Calculated properties

[rev-vdW-DF2] MoHBr3 adsorbed on the Mo(110) surface (remark: some starts fell apart, so it may be short-lived): shortest bond from adsorbate Mo to surface Mo = 2.48 angstrom, shortest interfacial Br–Mo bond, adsorbate Br to surface Mo = 2.71 angstrom, shortest interfacial H–Mo bond, adsorbate H to surface Mo = 1.91 angstrom, largest Mo-Br bond length inside the adsorbate = 2.95 angstrom, Mo–H bond length in the adsorbate = 1.85 angstrom
[rev-vdW-DF2] adsorbed Mo(NH3)F4 on β-phase Mo2N(001) with a mixed Mo–N termination: shortest bond from adsorbate Mo to surface Mo = 2.76 angstrom, shortest interfacial F–Mo bond, adsorbate F to surface Mo = 2.12 angstrom, largest Mo-F bond length inside the adsorbate = 2.06 angstrom, Mo–N bond length in the adsorbate = 2.26 angstrom, N–H bond length in the adsorbate = 1.02 angstrom